Simulation summary

We ran PBEsol on GeSi5 (P3m1) and found that its mean atomic volume is 20.4 Å^3/atom.
When Fe7Co (Im-3m) is calculated with PBEsol, the magnetic moment per atom is 2.20 μB/atom.
When GeSc2Se2Te2 (R-3m) is calculated with SevenNet-l3i5 (machine-learned potential), the mean atomic volume is 29.8 Å^3/atom.
When gamma-CuBr (ε_[111] = -1%, uniaxial) is calculated with PBEsol, the lowest Γ-point phonon frequency excluding acoustic modes (imaginary reported as negative) is 147.1 1/cm.
We ran PET-OMat-S (machine-learned potential) on IrBi3 (Im-3) and found that its mean atomic volume is 29.6 Å^3/atom.
When TiWS2Se2 (P-6m2) is calculated with LDA, the electronic density of states near the Fermi level (within about 0.2 eV) is 0.415 states/eV per atom.
As measured, Al2SiO5 (P-1) has a formation enthalpy of -2591.7 kJ/mol (kyanite, 298.15 K). When kyanite (Al2SiO5) is calculated with PBE, the enthalpy of formation is -2.85 eV/atom.
When W5Mo2N7 (P-6m2) is calculated with PET-OMat-S (machine-learned potential), the elastic tensor component C44 is 89.29 GPa, the Poisson's ratio (Hill) is 0.333, the v_L (polycrystal) is 6.188 km s⁻¹, the aggregate shear-wave velocity V_S is 3.097 km s⁻¹ and the Debye temperature (elastic) is 475.1 K.
We ran PBE0 on ordered WS0.5Se1.5 (P-3m1) (ordered, space group P-3m1, 5% unlike pairs) (remark: doubtful: it includes the strain energy of another functional's geometry) and found that its ΔE relative to the P3m1 configuration is 0.509 meV per atom.
We ran PBEsol on Si3Sn (Fm-3m) and found that its density is 4.803 g/cc, its average nearest-neighbor distance is 2.835 Å, its unit-cell edge length a is 6.547 Å and its average Si-site bond length (8 nearest neighbors) is 2.835 Å.
When AgCrGeO4 (P6222) is calculated with PBE+U, the mean atomic volume is 15.2 Å^3/atom.
We ran rev-vdW-DF2 on Ag4NCl (P-6m2) (lattice fixed to that of Na4NCl) and found that its electronic density of states near the Fermi level (within about 0.2 eV) is 0.276 states/eV per atom.
We ran PBE+D3(BJ) on AuIn (Cm) and found that its electronic density of states near the Fermi level (within about 0.2 eV) is 0.366 states/eV per atom.
Experiment gives Pd3Fe (Pm-3m) a saturation moment per atom of 1.09 μB (Cu3Au type, 0 K, ordered state). When L12 Pd3Fe (Pm-3m) is calculated with revPBE, the magnetic moment per atom is 1.07 μB/atom.
When ordered Sr0.5Ba0.5HfO3 (P4/mmm) is calculated with PBE, the electron effective mass is 0.45 mₑ.
When SrPd2AsP (I4mm) is calculated with PET-MAD-S 1.6 (machine-learned potential) (remark: without LO-TO splitting), the highest Γ-point phonon frequency is 269 1/cm.